## aqueous reaction of water with Si(NH$_{2}$)$_{3}$-N(SiH$_{3}$)$_{2}$ (a model cluster for silicon nitride) that breaks the Si–N bond with the help of H$_{2}$PO$_{4}$⁻, 3 further explicit waters, etchant at 1 mol/L, associative path
LC-ωPBE-D3(BJ)/SMD//B3LYP-D4 results
remark: this method missed its lab check
Gibbs free energy of the reactant complex relative to the separated reactants at 25 °C: 16.8 kJ/mol
free energy of the Si–O bond-forming transition state TS1 relative to the isolated reactants at 25 °C: 45.2 kJ/mol
ΔG for forming the first intermediate, an adduct, from the separate reactants at 25 °C: 8.6 kJ/mol
Gibbs free energy of the second intermediate (adduct) relative to the separated reactants at 25 °C: -3.8 kJ/mol
Gibbs free energy of TS3 (H transfer) relative to the separated reactants at 25 °C: 15.8 kJ/mol
free energy of adduct intermediate IM3 with respect to the isolated reactants at 25 °C: 14.7 kJ/mol

## wet chemical oxidation of the Ge-Si bond in SiGe (cluster model Ge(SiH$_{3}$)$_{2}$(OH)-SiH$_{3}$) by aqueous H$_{2}$O$_{2}$, 3 further explicit waters, etchant at 1 mol/L, multistep oxidation
PBE0-D3(BJ)/SMD//B3LYP-D4 results
remark: this method missed its lab check
Gibbs free energy of the reactant complex relative to the separated reactants at 25 °C: 14.9 kJ/mol
G$_{rel}$ of the 1st TS (Si–O formation with 2-fold H transfer, 25 °C, separated reactants as reference): 71.5 kJ/mol
Gibbs energy at 25 °C of intermediate 1 (bond not yet cleaved) with respect to the infinitely separated reactants: 56.7 kJ/mol
Gibbs energy of the Ge–Si cleavage transition state (TS2) at 25 °C measured from the reactants at infinite separation: 80.0 kJ/mol
ΔG(INT2) vs. separated reactants (bond broken, site left vacant, 25 °C): 56.0 kJ/mol
Gibbs energy of the third transition state relative to the separated reactants (Ge-O forms, O-O breaks and 2 H transfers, 25 °C): 98.5 kJ/mol

## aqueous cleavage of the Ga-O bond of Ga(OH)2(H2O)-OZn(OH)(H2O)2 (a cluster model of an oxide of In, Ga, Zn or Sn, such as IGZO or ITO) by OH⁻, 3 further explicit waters, etchant at 1 mol/L, hydrolysis
PBE0-D3(BJ)/SMD//B3LYP-D4 results
remark: this method missed its lab check; includes the metal's uptake of water; the metal may hold too few waters; forms with a further bridge, which can be much lower, were left out
Gibbs free energy of the reactant complex relative to the separated reactants at 25 °C: -32.2 kJ/mol
ΔG$_{TS}$ relative to the free reactants for Ga–O bond scission at 25 °C: 9.4 kJ/mol
free energy of the product complex with respect to the isolated reactants at 25 °C: -23.2 kJ/mol

## OH⁻-mediated Si–N bond breaking in the Si(NH2)3-NHSi(OH)3 cluster model of silicon nitride in water, 3 further explicit waters, etchant at 1 mol/L, associative path
PBE0-D3(BJ)/SMD//B3LYP-D4 results
remark: this method missed its lab check
Gibbs free energy of the reactant complex relative to the separated reactants at 25 °C: -5.0 kJ/mol
first transition-state free energy with respect to infinitely separated reactants (silicon–oxygen bond formation and hydrogen transfer, 25 °C): 45.9 kJ/mol
ΔG for forming the first intermediate, an adduct, from the separate reactants at 25 °C: 33.9 kJ/mol
Gibbs free energy of the second intermediate (adduct) relative to the separated reactants at 25 °C: -10.6 kJ/mol
ΔG(TS3, 2 H transfers) vs. separated reactants at 25 °C: 14.7 kJ/mol
free energy of adduct intermediate IM3 with respect to the isolated reactants at 25 °C: -5.7 kJ/mol

## aqueous-phase Si–N bond cleavage by H2O in the silicon nitride model cluster Si(OH)3-NHSi(OH)3, 3 further explicit waters, in pure water, associative path
r²SCAN-D4/SMD//B3LYP-D4 results
remark: this method missed its lab check
Gibbs free energy of the reactant complex relative to the separated reactants at 25 °C: -1.8 kJ/mol
free energy of the Si–O bond-forming transition state TS1 relative to the isolated reactants at 25 °C: 53.6 kJ/mol
ΔG for forming the first intermediate, an adduct, from the separate reactants at 25 °C: 48.3 kJ/mol
Gibbs free energy of TS2 (2 H transfers) relative to the separated reactants at 25 °C: 50.7 kJ/mol
Gibbs free energy of the second intermediate (adduct) relative to the separated reactants at 25 °C: 11.2 kJ/mol
Gibbs free energy of TS3 (Si-N bond cleavage) relative to the separated reactants at 25 °C: 15.4 kJ/mol

## rupture of the Si–N linkage of Si(NH$_{2}$)$_{2}$(OH)–NH$_{2}$ (a molecular model of silicon nitride) on reaction with the F⁻ ion in water, 3 further explicit waters, etchant at 1 mol/L, associative path
r²SCAN-D4/SMD//B3LYP-D4 results
remark: this method missed its lab check
Gibbs free energy of the reactant complex relative to the separated reactants at 25 °C: 8.9 kJ/mol
free energy of the Si–F bond-forming transition state TS1 relative to the isolated reactants at 25 °C: 53.8 kJ/mol
ΔG for forming the first intermediate, an adduct, from the separate reactants at 25 °C: 34.4 kJ/mol
relative free energy of the second transition structure (H transfer) at 25 °C, with the sum of the isolated reactants set to zero: 33.8 kJ/mol
Gibbs free energy of the second intermediate (adduct) relative to the separated reactants at 25 °C: 22.5 kJ/mol
Gibbs energy of the third activated complex (breaking of the Si-N bond and transfer of H) minus that of the separated reactants at 25 °C: 27.0 kJ/mol

## aqueous oxidation of the Si-H bond of Si(SiH3)(NH2)(OH)-H (a cluster model of silicon with nitrogen) by peracetic acid, 3 further explicit waters, etchant at 1 mol/L, multistep oxidation
PBE0-D3(BJ)/SMD//B3LYP-D4 results
remark: this method missed its lab check
Gibbs free energy of the reactant complex relative to the separated reactants at 25 °C: 20.6 kJ/mol
free energy of the Si–O bond-forming transition state TS1 relative to the isolated reactants at 25 °C: 34.7 kJ/mol
free energy ΔG of the reaction intermediate referenced to infinitely separated reactants (adduct, 25 °C): -8.4 kJ/mol
free energy of the second transition state (formation of the H-O bond with cleavage of the Si-H and O-O bonds) with respect to the isolated reactants at 25 °C: 27.1 kJ/mol
free energy of the product complex with respect to the isolated reactants at 25 °C: -454.3 kJ/mol

## aqueous-phase hydrolysis by H2O of the Si–O bond of the SiO_xN_y model cluster Si(NHSiH$_{3}$)$_{2}$(OH)-OSiH$_{3}$, 3 further explicit waters, in pure water, associative path
LC-ωPBE-D3(BJ)/SMD//B3LYP-D4 results
remark: this method missed its lab check
Gibbs free energy of the reactant complex relative to the separated reactants at 25 °C: 17.0 kJ/mol
free energy ΔG of the reaction intermediate referenced to infinitely separated reactants (adduct, 25 °C): 85.0 kJ/mol
free energy of the product complex with respect to the isolated reactants at 25 °C: 30.7 kJ/mol

## HF$_{2}$⁻-mediated Ge–Si bond scission in the SiGe model cluster Ge(GeH$_{3}$)$_{2}$(OH)-SiH$_{3}$ in water, 3 further explicit waters, etchant at 1 mol/L, direct path with no adduct
r²SCAN-D4/SMD//B3LYP-D4 results
remark: this method missed its lab check
Gibbs free energy of the reactant complex relative to the separated reactants at 25 °C: 15.8 kJ/mol
relative Gibbs free energy of TS1 (Ge-F bond making, Ge-Si bond breaking, 25 °C, separated reactants = 0): 140.7 kJ/mol
Gibbs free energy change from the separated reactants to the bond-cleaved intermediate bearing a new group on the central atom at 25 °C: 133.0 kJ/mol
relative free energy of the second transition structure (H transfer) at 25 °C, with the sum of the isolated reactants set to zero: 133.0 kJ/mol
free energy of the product complex with respect to the isolated reactants at 25 °C: 3.7 kJ/mol

## aqueous cleavage of the Si-H bond of Si(SiH3)(PH2)(OH)-H (a cluster model of silicon with phosphorus) by OH⁻, 3 further explicit waters, etchant at 1 mol/L, associative path
LC-ωPBE-D3(BJ)/SMD//B3LYP-D4 results
remark: this method missed its lab check
Gibbs free energy of the reactant complex relative to the separated reactants at 25 °C: -12.9 kJ/mol
first transition-state free energy with respect to infinitely separated reactants (silicon–oxygen bond formation and hydrogen transfer, 25 °C): 42.6 kJ/mol
ΔG for forming the first intermediate, an adduct, from the separate reactants at 25 °C: 8.7 kJ/mol
Gibbs energy of the Si–H cleavage transition state (TS2) at 25 °C measured from the reactants at infinite separation: 43.3 kJ/mol
Gibbs energy of the 2nd intermediate with respect to the infinitely separated reactants at 25 °C (bond ruptured, new group attached to the centre): 28.3 kJ/mol
Gibbs free energy of TS3 (H transfer) relative to the separated reactants at 25 °C: 27.8 kJ/mol

## aqueous reaction Si(NH$_{2}$)$_{2}$NH(SiH$_{2}$NH) (ring cluster model of silicon nitride) + H$_{3}$O⁺ with acid hydrolysis of the Si–N bond at Si(NH$_{2}$)$_{2}$-NH, 3 further explicit waters, etchant at 1 mol/L, associative path
LC-ωPBE-D3(BJ)/SMD//B3LYP-D4 results
remark: this method missed its lab check
Gibbs free energy of the reactant complex relative to the separated reactants at 25 °C: -12.7 kJ/mol
free energy of the Si–O bond-forming transition state TS1 relative to the isolated reactants at 25 °C: 3.4 kJ/mol
ΔG for forming the first intermediate, an adduct, from the separate reactants at 25 °C: -11.9 kJ/mol
Gibbs free energy of the second intermediate (adduct) relative to the separated reactants at 25 °C: -10.1 kJ/mol
free energy of adduct intermediate IM3 with respect to the isolated reactants at 25 °C: -65.6 kJ/mol
Gibbs energy ΔG of the 2-fold H-transfer transition state TS4 referenced to the separate reactants at 25 °C: -48.9 kJ/mol

## the aqueous cleavage of the Ge-S bond of Ge(OH)3-SGeH3 (a cluster model of sulfur-passivated germanium) by H3PO4, 3 further explicit waters, etchant at 1 mol/L, associative path
PBE0-D3(BJ)/SMD//B3LYP-D4 results
remark: this method missed its lab check
Gibbs free energy of the reactant complex relative to the separated reactants at 25 °C: 17.9 kJ/mol
first transition-state free energy with respect to infinitely separated reactants (germanium–oxygen bond formation and hydrogen transfer, 25 °C): 60.7 kJ/mol
free energy ΔG of the reaction intermediate referenced to infinitely separated reactants (adduct, 25 °C): 26.2 kJ/mol
free energy of the second transition state (Ge–S bond breaking and hydrogen transfer) with respect to the isolated reactants at 25 °C: 73.9 kJ/mol
free energy of the product complex with respect to the isolated reactants at 25 °C: 34.7 kJ/mol

## the aqueous cleavage of the Ti-O bond of Ti(OH)3-OTi(OH)3 (a cluster model of TiO2) by H2SO4, 3 further explicit waters, etchant at 1 mol/L, its parts already together, a path on which the metal first binds the new group
ωB97M-V/C-PCM//B3LYP-D4 results
remark: this method missed its lab check; includes the metal's uptake of water; the metal may hold too few waters; forms with a further bridge, which can be much lower, were left out
Gibbs free energy of the reactant complex relative to the separated reactants at 25 °C: -27.1 kJ/mol
free energy of the Ti–O bond-forming transition state TS1 relative to the isolated reactants at 25 °C: 25.2 kJ/mol
Gibbs energy with respect to the infinitely separated reactants of the intermediate with the bond intact and a new group other than water coordinated to the metal at 25 °C: -45.7 kJ/mol
free energy of the product complex with respect to the isolated reactants at 25 °C: -4.5 kJ/mol

## HF-mediated Ge–O bond scission in the GeO$_{2}$ model cluster GeCl$_{2}$(OH)-OGeH$_{3}$ in water, 3 further explicit waters, etchant at 1 mol/L, associative path
LC-ωPBE-D3(BJ)/SMD//B3LYP-D4 results
remark: this method missed its lab check
Gibbs free energy of the reactant complex relative to the separated reactants at 25 °C: 19.1 kJ/mol
G$_{rel}$ of the 1st TS (Ge–F formation with 2-fold H transfer, 25 °C, separated reactants as reference): 34.1 kJ/mol
ΔG for forming the first intermediate, an adduct, from the separate reactants at 25 °C: 23.2 kJ/mol
relative free energy of the second transition structure (H transfer) at 25 °C, with the sum of the isolated reactants set to zero: 22.6 kJ/mol
Gibbs free energy of the second intermediate (adduct) relative to the separated reactants at 25 °C: 21.7 kJ/mol
free energy of the product complex with respect to the isolated reactants at 25 °C: 24.0 kJ/mol

## aluminum silicate model compound Si(OH)$_{3}$-OAl(OH)$_{2}$(H$_{2}$O) undergoing Si–O cleavage by HF$_{2}$⁻ in aqueous medium, 3 further explicit waters, etchant at 1 mol/L, associative path
LC-ωPBE-D3(BJ)/SMD//B3LYP-D4 results
remark: this method missed its lab check; includes the metal's uptake of water; the metal may hold too few waters; forms with a further bridge, which can be much lower, were left out
Gibbs free energy of the reactant complex relative to the separated reactants at 25 °C: -13.8 kJ/mol
first transition-state free energy with respect to infinitely separated reactants (silicon–fluorine bond formation and hydrogen transfer, 25 °C): 39.5 kJ/mol
ΔG for forming the first intermediate, an adduct, from the separate reactants at 25 °C: 28.9 kJ/mol
Gibbs free energy of TS2 (3 H transfers) relative to the separated reactants at 25 °C: 36.2 kJ/mol
Gibbs free energy of the second intermediate (adduct) relative to the separated reactants at 25 °C: 8.7 kJ/mol
Gibbs free energy of TS3 (Si-O bond cleavage) relative to the separated reactants at 25 °C: 23.2 kJ/mol

## HF pathway for Si–O cleavage of the SiO_xN_y model cluster SiF$_{3}$-OSi(NH$_{2}$)$_{3}$ in water, 3 further explicit waters, etchant at 1 mol/L, associative path
LC-ωPBE-D3(BJ)/SMD//B3LYP-D4 results
remark: this method missed its lab check
Gibbs free energy of the reactant complex relative to the separated reactants at 25 °C: 7.4 kJ/mol
ΔG for forming the first intermediate, an adduct, from the separate reactants at 25 °C: -16.9 kJ/mol
Gibbs free energy of TS2 (2 H transfers) relative to the separated reactants at 25 °C: -11.5 kJ/mol
Gibbs free energy of the second intermediate (adduct) relative to the separated reactants at 25 °C: -31.7 kJ/mol
Gibbs free energy change from the separate reactants to transition state 3 (forming the Si–F bond and transferring H) at 25 °C: 6.4 kJ/mol
free energy of adduct intermediate IM3 with respect to the isolated reactants at 25 °C: -28.0 kJ/mol